Calculated properties

crystal; space group; system; method; remark; energy difference ΔE with respect to the Imm2 ordered configuration [meV/atom]
SrMg2Ti2O7; P1, #1; Cm ordered phase, 67% dissimilar pairs; SevenNet-0 (machine-learned potential); -; 103.7
Li2SnTe3; Cm, #8; Cm site ordering; SCAN; doubtful: it includes the strain energy of another functional's geometry; 77.19
ordered PbSe0.75Te0.25; Pmmm, #47; -; HSE12; doubtful: it includes the strain energy of another functional's geometry; -1.913
Ga5N2P2As; C2221, #20; -; WC; doubtful: it includes the strain energy of another functional's geometry; -0.645
Cd3S2Te; Cm, #8; P1 site ordering; Stillinger-Weber (force field); -; 12.44
RbKMg2BiSb; Amm2, #38; -; PBEsol+D3(BJ); doubtful: it includes the strain energy of another functional's geometry; -0.333
Cd2SnZn2Te5; Cc; -; HSE06; doubtful: it includes the strain energy of another functional's geometry; -1.918
Ti4MoGeSi2; Cmcm, #63; -; HISS; doubtful: it includes the strain energy of another functional's geometry; -72.46
Ti3Pt2NiSi3; Cc; -; vdW-DF2; doubtful: it includes the strain energy of another functional's geometry; 0.169
Ag2GeS3; Cm, #8; -; r²SCAN; doubtful: it includes the strain energy of another functional's geometry; 122.9
SbAs; Pmma; Pmma order with 67% unlike pairs; HSE12s; doubtful: it includes the strain energy of another functional's geometry; 52.83
In2AsPS6; Pmmm, #47; -; SCAN; doubtful: it includes the strain energy of another functional's geometry; 0.570